DFT results

Compound; System; Functional; Remark; σ_ideal/σ_ideal,bulk − 1, bulk pulled the same way in its primitive cell [%]
(112)[1-10] symmetric tilt grain boundary in C11b MoSi2; pulled along its normal at 0 K with the lateral lattice held, 42-site bicrystal 4.5 Å across at its narrowest with boundaries 14 Å apart; r²SCAN; not checked against measurements; -36.2